Calculated properties

[RPBE] hexagonal VSi2 (0001) surface, d_slab = 10.6 Å (remark: doubtful: it includes the strain energy of another functional's geometry): surface energy γ = 1.98 J m⁻²
[DFT-PBEsol] MnFeGaAs (P21), (001) surface, 14.1 Å film: surface energy γ = 1.61 J m⁻²
[MACE-MPA-0 (machine-learned potential)] Au3Ag intermetallic (C2/m, monoclinic), (010) face, d_slab = 5.7 Å: surface energy γ = 0.84 J m⁻²
[PET-OMAD-S (machine-learned potential)] WMoSi4 (C2/m), (100) surface, 8.1 Å film: surface energy γ = 2.49 J m⁻²
[r²SCAN+D3(BJ)] PbFCl-type ZrOS (100) surface, d_slab = 14.4 Å: surface energy γ = 1.25 J m⁻²
[DFT-PBE] CoPd (P-6m2), (11-20) surface, 7.9 Å film (remark: doubtful: it includes the strain energy of another functional's geometry): surface energy γ = 1.92 J m⁻²
[DFT (r2SCAN)] In2GaAl2As5 (R3m), (11-20) surface, 6.2 Å film: surface energy γ = 0.71 J m⁻²
[PET-MAD-S 1.6 (machine-learned potential)] NbWGe2Si2 (C2/m), (100) surface, 16.3 Å film: surface energy γ = 1.58 J m⁻²
[DFT-PBE] ZrSiO4 (F-43m), (110) surface, 8.8 Å film: surface energy γ = 1.41 J m⁻²
[DFT-PBE] rock-salt PbTe (001) surface, d_slab = 13.1 Å: surface energy γ = 0.14 J m⁻²
[MACE-MPA-0 (machine-learned potential)] lead chloride (PbCl2) (Fm-3m, cubic), (110) face, d_slab = 9.8 Å: surface energy γ = 0.12 J m⁻²
[PET-OMAD-S (machine-learned potential)] MgCdTe2 (R3m), (11-20) surface, 7.0 Å film: surface energy γ = 0.32 J m⁻²
[CHGNet 0.3.0 (machine-learned potential)] barium calcium fluoride (BaCaF4) (R-3m, rhombohedral), (11-20) face, d_slab = 6.3 Å: surface energy γ = 0.40 J m⁻²
[SevenNet-0 (machine-learned potential)] FeSi-type CrSi (001) surface, d_slab = 9.1 Å: surface energy γ = 1.80 J m⁻²
[SevenNet-0 (machine-learned potential)] indium gallium aluminum phosphide (In3GaAlP5) (Imm2, orthorhombic), (010) face, d_slab = 6.0 Å: surface energy γ = 0.61 J m⁻²
[DFT-PBEsol] palladium gallium aluminum germanide (PdGa2Al2Ge) (R3m, rhombohedral), (11-20) face, d_slab = 4.3 Å: surface energy γ = 0.95 J m⁻²
[PET-OMat-S (machine-learned potential)] iron cobalt nickel boride (Fe2CoNiB2) (Fmm2, orthorhombic), (110) face, d_slab = 7.1 Å: surface energy γ = 2.45 J m⁻²
[SCAN] CuPt-ordered In2PAs (11-20) surface, d_slab = 6.3 Å (remark: doubtful: it includes the strain energy of another functional's geometry): surface energy γ = 0.67 J m⁻²
[DFT-PBEsol] Au (Fm-3m), (111) surface, 11.8 Å film: surface energy γ = 1.00 J m⁻²; vs measured: Au (Fm-3m): mean surface energy = 1.41 J/m² (near melting point)
[MACE-MPA-0+D3(BJ) (machine-learned potential)] orthorhombic InS (Pnnm), (001) surface, 5.9 Å film: surface energy γ = 0.77 J m⁻²
[DFT-PBEsol] HfTiSi4 (P2/c), (001) surface, 4.2 Å film: surface energy γ = 2.14 J m⁻²
[rigid-ion Morse (force field)] SnSiO4 (110) surface (I41/amd, tetragonal), d_slab = 4.6 Å: surface energy γ = 2.10 J m⁻²
[rev-vdW-DF2] TaTi (Pm-3m), (110) surface, 6.9 Å film (remark: doubtful: it includes the strain energy of another functional's geometry): surface energy γ = 2.21 J m⁻²
[MACE-MPA-0 (machine-learned potential)] alpha-Zr (11-20) surface, d_slab = 4.8 Å: surface energy γ = 1.57 J m⁻²; vs measured: Zr (α (hcp), P63/mmc): mean surface energy = 1.9 J/m²